Simulation summary

rev-vdW-DF2 run on the reaction CH3CH* → CH3C* + H* on Al-terminated θ-CuAl2(001) (remark: not checked against measurements) finished: energy of reaction with all species adsorbed separately = 0.38 eV